Simulation summary

1. interfacial N dangling bond backed by three Ga, with F added, in SiO2 on the polar faces of Al0.25Ga0.75N, N-face Al0.25Ga0.75N(000-1)/SiO2, interface no. 2, 1.1 Å on the Al0.25Ga0.75N side: hybrid DFT (HSE06) (remark: one site in one model; the site was built around H, so may be tight; a lower structure may be missing; not checked against measurements) F binding energy at fixed charge state q = 0 (free-atom reference, positive = bound) 1.91 eV, F binding energy E_b (free-atom reference, positive if bound, E_F at Al0.25Ga0.75N midgap) 1.91 eV